First-principles data

We ran PET-OMat-S (machine-learned potential) on NiCo$_4$ in #71 (biaxial ε$_∥$ = -1.2%, (100) plane) (remark: without LO-TO splitting) and found that its ω$_{max}$(Γ) is 258 cm⁻¹.

We ran PET-MAD-S 1.6 (machine-learned potential) on InLaAlSr in #99 (remark: without LO-TO splitting) and found that its ω$_{max}$(Γ) is 175 cm⁻¹.

When SrCa3Rh in Pm-3m is calculated with PET-OMAD-S (machine-learned potential) (remark: without LO-TO splitting), the ω$_{max}$(Γ) is 201 cm⁻¹.

We ran DFT (r2SCAN) on cesium tin iodide in #140 (remark: without LO-TO splitting) and found that its ω$_{max}$(Γ) is 114 cm⁻¹.

When FeMn$_4$ in #87 (at 6 gigapascals) is calculated with DFT-PBEsol (remark: without LO-TO splitting), the ω$_{max}$(Γ) is 310 cm⁻¹.

We ran rVV10 on Ge$_3$S$_5$Te in #157 (remark: without LO-TO splitting) and found that its ω$_{max}$(Γ) is 331 cm⁻¹.

When Na3SbS4 in P-43m is calculated with DFT (r2SCAN) (remark: without LO-TO splitting), the ω$_{max}$(Γ) is 364 cm⁻¹.

We ran DFT-PBEsol on LaScPt2Ga2 in P-3m1 (remark: without LO-TO splitting) and found that its ω$_{max}$(Γ) is 239 cm⁻¹.